- HfRhIn (P-62m, #189): r²SCAN Hf-5d N(EF) per eV per Hf atom 0.53, Rh-4d N(EF) per eV per Rh atom 0.41, In-5s N(EF) per eV per In atom 0.017, In-5p N(EF) per eV per In atom 0.33
- NaInNpS₄ (Imma, #74): r²SCAN+rVV10 shifted to the HSE06 gap RI (long-wavelength limit) 2.29, ε∞ 5.24, n(589 nm) 2.42, long-wavelength Δn 0.131, 589 nm birefringence 0.176, optical absorption edge at 1 μm⁻¹ (direct transitions only) 2.64 eV